Calculated properties

DFT (PBE) run on CrB-type CaSi, (001) surface plane, t_film = 5.8 Å (remark: doubtful: it includes the strain energy of another functional's geometry) finished: surface energy per unit area = 0.89 J m-2
PW91 run on monoclinic Cu2GeS3, (010) surface plane, t_film = 5.6 Å (remark: doubtful: it includes the strain energy of another functional's geometry) finished: surface energy per unit area = 0.44 J m-2
r2SCAN meta-GGA run on AlNiCoRu (space group F-43m), (110) surface plane, t_film = 6.1 Å (remark: doubtful: it includes the strain energy of another functional's geometry) finished: surface energy per unit area = 2.22 J m-2
r2SCAN+rVV10 run on cubic AlCs3F6 (space group Fm-3m), (110) surface plane, t_film = 9.8 Å finished: surface energy per unit area = 0.42 J m-2
PET-OMAD-S (machine-learned potential) run on AlGaIn2N4 (space group Cm), (010) surface plane, t_film = 8.4 Å finished: surface energy per unit area = 1.60 J m-2
DFT (PBEsol) run on HfY2SiO7 (space group Cm), (010) surface plane, t_film = 4.6 Å finished: surface energy per unit area = 1.31 J m-2
MACE-MPA-0 (machine-learned potential) run on GaAlO3 (space group R3m), (11-20) surface, 9.2 Å film finished: surface energy per unit area = 1.25 J m-2
DFT-LDA run on hcp Zr, (11-20) surface plane, t_film = 4.8 Å (remark: doubtful: it includes the strain energy of another functional's geometry) finished: surface energy per unit area = 1.92 J m-2 [experimental value: Zr (α (hcp), P63/mmc): mean surface energy = 1.9 J/m²]
DFT (PBE) run on Re2MoTi (space group Fm-3m), (110) surface plane, t_film = 6.6 Å finished: surface energy per unit area = 3.06 J m-2
MACE-MPA-0 (machine-learned potential) run on Hf2S (space group P6_3/mmc), (10-10) surface plane, t_film = 8.7 Å finished: surface energy per unit area = 1.77 J m-2
DFT (PBE) run on HfTiGe2Si2 (space group F222), (110) surface, 8.6 Å film (remark: doubtful: it includes the strain energy of another functional's geometry) finished: surface energy per unit area = 1.80 J m-2
r2SCAN+D3(BJ) run on YGdSb2 (space group R-3m), (11-20) surface plane, t_film = 4.4 Å (remark: doubtful: it includes the strain energy of another functional's geometry) finished: surface energy per unit area = 1.09 J m-2
vdW-DF-cx run on ZrTiN2 (space group P-6m2), (11-20) surface, 6.1 Å film (remark: doubtful: it includes the strain energy of another functional's geometry) finished: surface energy per unit area = 3.06 J m-2
DFT (PBE) run on Ni2GeSi (space group Pmn2_1), (100) surface plane, t_film = 8.5 Å finished: surface energy per unit area = 1.60 J m-2
SevenNet-0 (machine-learned potential) run on zinc-blende CdSe, (110) surface plane, t_film = 6.5 Å finished: surface energy per unit area = 0.29 J m-2
PET-OMAD-S (machine-learned potential) run on Hg2Ca3 (space group P4/mbm), (100) surface plane, t_film = 8.4 Å finished: surface energy per unit area = 0.66 J m-2